Simulation summary

rVV10 gives W₂Mo₃S₂Se₈ [Cm] a hole mass (harmonic mean over directions) of 0.891 m_e.
LDA gives SrCa₂Te₃ [P3̄m1] a hole mass (harmonic mean over directions) of 0.307 m_e.